Computed values

We ran rev-vdW-DF2 on Cl4F2SnTl2 (space group C2/m, #12) (biaxially strained by +1% in the (001) plane) and found that its hole eff. mass (directional harmonic avg.) is 0.790 m_0, its total energy per atom referenced to zero strain is 0.043 meV atom⁻¹ and its mean in-plane stress σ∥ (positive = tensile) is 0.159 GPa.
When AlPd2Y (space group P6_3/mmc, #194) is calculated with BLYP, the volume per atom is 19.9 Å³ per atom.
We ran MACE-MPA-0 (machine-learned potential) on GaLaN2 (space group P3_121, #152) and found that its K0 is 113 GPa.
We ran r2SCAN+SOC on Cd4STe4Zn (space group R3m, #160) and found that its calculated lowest direct bandgap is 0.506 eV.
When Au2CuSn (space group Fm-3m, #225) is calculated with r2SCAN (remark: without LO-TO splitting), the highest phonon wavenumber at q = 0 (without LO–TO splitting) is 118 1/cm.
We ran MACE-MPA-0 (machine-learned potential) on Fe5Pt2 (space group C2/m, #12) and found that its K0 is 196 GPa.
When As2In3N (space group Imm2, #44) is calculated with HSE06, the calculated electronic band gap is 0.00 eV.
We ran HSE06 on Bi3Mg4Rb (space group P4/mmm, #123) and found that its calculated lowest direct bandgap is 1.090 eV.